DFT results

1. spinel CdGa$_2$O$_4$, neutral Ga vacancy defect, 28-atom simulation cell, with respect to the elemental phases: SevenNet-0 (machine-learned potential) formation energy 8.46 eV
2. magnesium cadmium zinc sulfide MgCdZnS$_3$ in No. 156, neutral Zn vacancy defect, 24-atom simulation cell, with respect to the elemental phases: DFT (PBEsol) formation energy 4.21 eV
3. scandium gallium aluminum nitride ScGa$_4$Al$_3$N$_8$ in No. 6, neutral Al vacancy defect (site 3 of 3), 32-atom simulation cell, with respect to the elemental phases: MACE-MPA-0 (machine-learned potential) formation energy 8.19 eV
4. zinc-blende InAs in No. 216, neutral As vacancy defect, in the arsenic-rich limit, using a cell of 32 atoms: SevenNet-l3i5+D3(BJ) (machine-learned potential) formation energy 1.68 eV